Simulation summary

According to DFT (r2SCAN), NbMoNi$_{4}$Si$_{6}$ (Pm, #6) has a crystallographic density D$_{x}$ of 5.927 g/cm^3, a mean nearest-neighbour distance of 2.323 Å, a unit cell dimension a of 6.545 Å, a b-axis length of 3.772 Å, a lattice constant c of 7.065 Å and an angle β between the conventional lattice vectors a and c of 108.0 degrees. According to DFT (r2SCAN), ScO$_{2}$ (C2/m, #12) has a crystallographic density D$_{x}$ of 4.042 g/cm^3, a mean nearest-neighbour distance of 1.890 Å, a unit cell dimension a of 6.569 Å, a b-axis length of 3.368 Å, a lattice constant c of 5.745 Å and an angle β between the conventional lattice vectors a and c of 95.80 degrees. According to r²SCAN+D3(BJ), Li$_{2}$CS$_{3}$ (P2$_{1}$/m, #11) has a crystallographic density D$_{x}$ of 1.757 g/cm^3, a mean nearest-neighbour distance of 1.930 Å, a unit cell dimension a of 3.970 Å, a b-axis length of 11.21 Å, a lattice constant c of 5.271 Å and an angle β between the conventional lattice vectors a and c of 100.3 degrees. According to DFT (r2SCAN), CsCl-type SrTe (Pm$\bar{3}$m, #221) has a crystallographic density D$_{x}$ of 5.258 g/cm^3, a mean nearest-neighbour distance of 3.534 Å, a unit cell dimension a of 4.081 Å and a smallest separation between any strontium atom and another atom of 3.534 Å. In the lab, SrTe (rock-salt, Fm-3m) shows a density of 4.83 g/cm³. At the DFT (r2SCAN) level, TlMgInI2Br4 (C2) shows a crystallographic density D$_{x}$ of 4.660 g/cm^3, a mean nearest-neighbour distance of 2.794 Å, a unit cell dimension a of 7.179 Å, a b-axis length of 12.24 Å, a lattice constant c of 7.447 Å and an angle β between the conventional lattice vectors a and c of 93.07 degrees. According to DFT (r2SCAN), TaNb$_{2}$HfC$_{4}$ (P3m1, #156) has a crystallographic density D$_{x}$ of 9.030 g/cm^3, a mean nearest-neighbour distance of 2.109 Å, a unit cell dimension a of 3.685 Å, a lattice constant c of 9.278 Å and an average nearest-neighbor distance at the 4-coordinate Hf site of 2.196 Å. At the DFT (r2SCAN) level, Mg$_{2}$CdTi$_{3}$Ru$_{3}$Ir$_{3}$ (Imm2, #44) shows a crystallographic density D$_{x}$ of 11.07 g/cm^3, a mean nearest-neighbour distance of 2.653 Å, a unit cell dimension a of 4.364 Å, a b-axis length of 13.11 Å, a lattice constant c of 6.213 Å and an average distance from Mg to its 8 nearest neighbors of 2.660 Å. At the DFT (r2SCAN) level, La$_{2}$CuAu (Amm2, #38) shows a crystallographic density D$_{x}$ of 8.407 g/cm^3, a mean nearest-neighbour distance of 3.025 Å, a unit cell dimension a of 4.708 Å, a b-axis length of 3.963 Å, a lattice constant c of 11.40 Å and an average nearest-neighbor distance at the 9-coordinate Cu site of 3.110 Å.